According to r²SCAN with HSE06 band edges, interstitial As in rhombohedral YOF (R-3m) (remark: a lower state may be missing; such peaks were too low in GaN) has a vertical emission energy for radiative hole capture by the -1 state of 2.23 eV. At the r²SCAN with HSE06 band edges level, a selenium atom occupying a nitrogen lattice site (SeN) in beta-Si₃N₄ (at the 2c position, 3 × Si at ⟨d⟩ = 1.73 Å) (remark: such peaks were too low in GaN; this method missed its lab check on levels) shows a vertical emission energy for radiative hole capture by the -1 state of 2.58 eV. According to r²SCAN with HSE06 band edges, an iron atom occupying a germanium lattice site (FeGe) in α-quartz GeO₂ (P3₁21) (remark: such peaks were too low in GaN; this method missed its lab check on levels) has a vertical emission energy for radiative hole capture by the -1 state of 1.93 eV. According to r²SCAN with HSE06 band edges, an aluminum interstitial (Alᵢ) in monoclinic HfO₂ (P2₁/c) (remark: a lower state may be missing; such peaks were too low in GaN) has a vertical emission energy for radiative hole capture by the +1 state of 2.67 eV. According to r²SCAN+rVV10 with HSE06 band edges, a nickel interstitial (Niᵢ) in 2H-MoSe₂ (remark: a lower state may be missing; such peaks were too low in GaN) has a photoluminescence peak energy for radiative recombination of a conduction-band electron with the defect in charge state +1 of 1.15 eV. At the r²SCAN+rVV10 with HSE06 band edges level, a silicon atom occupying a tungsten lattice site (SiW) in 2H-WS₂ (P6₃/mmc) (remark: such peaks were too low in GaN) shows a vertical emission energy for radiative hole capture by the -2 state of 0.83 eV. According to r²SCAN with HSE06 band edges + a polaron self-interaction correction, Zr on In's site in InAl7N8 (Cm) (an ordered alloy) (remark: such peaks were too low in GaN; this method missed its lab check on levels) has a vertical emission energy for radiative hole capture by the 0 state of 3.50 eV. According to r²SCAN+rVV10 with HSE06 band edges, a platinum atom occupying a boron lattice site (PtB) in h-BN (P6₃/mmc) (remark: such peaks were too low in GaN) has a vertical emission energy for radiative hole capture by the -1 state of 2.67 eV. According to r²SCAN with HSE06 band edges + a polaron self-interaction correction, a beryllium atom occupying an aluminum lattice site (BeAl) in wurtzite AlN (remark: such peaks were too low in GaN; this method missed its lab check on levels) has a photoluminescence peak energy for radiative recombination of a conduction-band electron with the defect in charge state 0 of 3.19 eV. According to r²SCAN with HSE06 band edges, an argon interstitial (Arᵢ) in B-Ta₂O₅ (remark: a lower state may be missing; the carriers may be the host's own; the guest may have taken a host atom's site; such peaks were too low in GaN) has a photoluminescence peak energy for radiative recombination of a conduction-band electron with the defect in charge state +3 of 2.24 eV. According to r²SCAN with HSE06 band edges, a platinum atom occupying a silicon lattice site (PtSi) in beta-SiC (remark: such peaks were too low in GaN) has a photoluminescence peak energy for radiative recombination of a conduction-band electron with the defect in charge state +2 of 1.03 eV. According to r²SCAN with HSE06 band edges, a nitrogen interstitial (Nᵢ) in monoclinic ordered Hf₀.₅Zr₀.₅O₂ (P2₁) (alloy with an ordered atomic arrangement) (remark: a lower state may be missing; such peaks were too low in GaN) has a photoluminescence peak energy for radiative recombination of a conduction-band electron with the defect in charge state 0 of 1.56 eV. At the r²SCAN with HSE06 band edges + a polaron self-interaction correction level, B on Si's site in Si2ON2 (Cmc21) (remark: such peaks were too low in GaN; this method missed its lab check on levels) shows a photoluminescence peak energy for radiative recombination of a conduction-band electron with the defect in charge state 0 of 3.94 eV. According to r²SCAN with HSE06 band edges, a molybdenum interstitial (Moᵢ) in cubic BAs (remark: a lower state may be missing; such peaks were too low in GaN) has a photoluminescence peak energy for radiative recombination of a conduction-band electron with the defect in charge state +1 of 1.15 eV. According to r²SCAN with HSE06 band edges, a chlorine interstitial (Clᵢ) in cubic CaF₂ (Fm3̄m) (remark: a lower state may be missing; such peaks were too low in GaN) has a photoluminescence peak energy for radiative recombination of a conduction-band electron with the defect in charge state 0 of 4.24 eV. At the r²SCAN with HSE06 band edges level, a phosphorus atom occupying a zirconium lattice site (PZr) in monoclinic ZrO₂ (P2₁/c) (remark: such peaks were too low in GaN; this method missed its lab check on levels) shows a vertical emission energy for radiative hole capture by the -1 state of 1.62 eV.